DFT results

HSE06 predicts that Ag$_2$GeTe$_3$ (Imm2) has a calculated bandgap of 0.00 eV. In experiments on Ag2GeTe3 (phase not stated), the band gap is 0.25 eV (electrical).
r²SCAN gives Ru$_2$Rh$_3$ (C2/m) a calculated bandgap of 0.00 eV.
HSE06 predicts that Zn$_2$ScSbO$_6$ (R3) has a calculated bandgap of 4.52 eV.
r2SCAN+rVV10 gives HgPb3 (P4/mmm) a calculated bandgap of 0.00 eV.
HSE06 predicts that Ba$_2$SnTe$_3$ (C2/c) has a calculated bandgap of 2.21 eV.
G0W0 with spin-orbit coupling gives MgHg$_3$Te$_4$ (P$\bar{4}$3m) a calculated bandgap of 0.56 eV.
HSE06 gives TbVO4 (I41/a) (remark: 4f levels left out) a calculated bandgap of 4.41 eV.
HSE06 gives SrZrGe$_2$O$_7$ (P2$_1$/c) a calculated bandgap of 5.78 eV.
HSE06 gives CsYZnS3 (Cmcm) a calculated bandgap of 3.64 eV.
r2SCANh predicts that bixbyite In2O3 (Ia-3) has a calculated bandgap of 2.49 eV. As measured, In2O3 (Ia-3) has a band gap of 2.72 eV (single crystal, indirect, optical absorption).
r²SCAN gives PrTiGe (P4/nmm) (remark: 4f levels left out) a calculated bandgap of 0.00 eV.
r2SCAN+rVV10 predicts that HfSe5 (Cmcm) (remark: without spin-orbit coupling) has a calculated bandgap of 0.00 eV.
HSE06 predicts that AlGeO$_3$ (P$\bar{3}$1m) has a calculated bandgap of 4.99 eV.
r²SCAN gives ScRh$_{18}$Zn$_{10}$B$_8$ (P4/mbm) a calculated bandgap of 0.00 eV.
r²SCAN gives NaAuSn (Pnma) a calculated bandgap of 0.00 eV.
DD-r2SCANH with spin-orbit coupling predicts that ilmenite-type cadmium metagermanate has a calculated bandgap of 4.47 eV.
HSE06+D3 predicts that YAgS2 (R3m) has a calculated bandgap of 2.54 eV.
LDA gives Rb$_2$BaTa$_2$O$_7$ (I4/mmm) a calculated bandgap of 2.08 eV.
HSE06 predicts that AgZn$_2$AlTe$_4$ (I$\bar{4}$2m) has a calculated bandgap of 2.01 eV.
r2SCANh predicts that MgZn$_{26}$S$_{27}$ (F$\bar{4}$3m) has a calculated bandgap of 3.40 eV.
PBEsol predicts that Cr3Si-type Nb$_3$Pt has a calculated bandgap of 0.00 eV. In experiments on it, the band gap is 0 eV (A15, a metal, no gap).
HSE06 gives CsSnIO$_6$ (P312) a calculated bandgap of 4.28 eV.
r²SCAN predicts that Zn2C (Pn-3m) (no spin) has a calculated bandgap of 0.97 eV.
r²SCAN predicts that sulvanite Cu$_3$NbTe$_4$ (P$\bar{4}$3m) has a calculated bandgap of 1.13 eV.
r²SCAN gives HgGaSbTe (R3m) a calculated bandgap of 0.00 eV.
an optimally tuned hybrid with spin-orbit coupling gives PbTi(BO$_3$)$_2$ (R$\bar{3}$) a calculated bandgap of 4.67 eV.
r2SCAN+rVV10 gives Y$_5$Tl$_2$Bi$_2$ (Cmce) a calculated bandgap of 0.00 eV.
HSE06 predicts that AuHf$_8$Zr$_7$O$_{32}$ (P1) has a calculated bandgap of 1.98 eV.
G0W0 with spin-orbit coupling gives B1 lead sulfide a calculated bandgap of 0.42 eV. As measured, PbS (Fm-3m) has a band gap of 0.41 eV (cubic, 298 K).
r2SCAN+U gives PbFe$_2$(AsO$_4$)$_2$(OH)$_2$ (Cc) a calculated bandgap of 2.40 eV.
HSEsol gives TiSn$_{24}$Ge$_7$O$_{40}$ (P1) a calculated bandgap of 2.19 eV.
HSE06 predicts that Sm(IO$_3$)$_3$ (samarium iodate) (P2$_1$/c) (remark: 4f levels left out) has a calculated bandgap of 4.99 eV.